First-principles data

Q: What does band alignment (HSE06, as a correction to r2SCAN+rVV10) give for the (010) surface of BeGaAsTe (Pmn21) (against: water)?
A: The HSE06 driving force for photocatalytic H₂ evolution at pH 7 is 0.87 eV, the HSE06 driving force for water oxidation at pH 7 is 0.11 eV and the HSE06 limiting driving force for water splitting at pH 7 on the most stable surface is 0.11 eV.

Q: What does DFT (PBEsol) give for V11Se16 (#2) (remark: the magnetic order is undecided)?
A: The maximum on-site magnetic moment is 1.47 Bohr magnetons, the magnetization is 0.03 T, the magnitude of the spin polarisation of the Fermi-level density of states is 3 % and the E(lowest non-FM order) − E(FM) is -25 meV per magnetic atom.

Task: estimate the derived from HSE06, and from the study of doping limits (r2SCAN, against HSE06's band edges) result for InMg2AgS4 (#31).
Answer: energy difference between the n-type and p-type doping limits 1.27 eV

Task: estimate the r2SCANh result for Sn8PbZn15Si8As32 (#81).
Answer: ΔEf -0.24 eV per atom

Task: estimate the r2SCAN+rVV10 result for VCuNa2Se4 (#5).
Answer: volumetric mass density 4.08 g/cm³, energy above the lowest-energy combination of other phases 18 meV atom⁻¹ and cohesive energy per atom 3.65 eV per atom

Task: estimate the r2SCAN meta-GGA result for CaThAs2O8 (#82).
Answer: magnetic moment per atom 0.00 μ_B/atom

Q: What does DFT (PBEsol) give for Li3MgTaO5 (P-1)?
A: The atomic volume is 9.3 Å^3/atom.

Q: What does r2SCAN meta-GGA give for Nb3YO6 (#36)?
A: The ΔEf is -2.98 eV per atom.

Task: estimate the r2SCAN+rVV10 result for Sn9CsSe12S6 (#164).
Answer: K0 16 GPa

Task: estimate the the study of doping limits (r2SCAN, against HSE06's band edges) result for pyrochlore In2Ge2O7.
Answer: p-type Fermi level limit above Ev 1.53 eV and n-type doping limit (E_CBM − EF) -0.88 eV

Q: What does r2SCAN meta-GGA give for a neutral Nb vacancy in KNbO2 (P63/mmc)?
A: The net magnetic moment of the vacancy supercell relative to the pristine supercell is 1 Bohr magnetons.

Q: What does HSE06 hybrid DFT give for Ni2Y2O7 (#2)?
A: The theoretical VBM–CBM gap is 0.84 eV.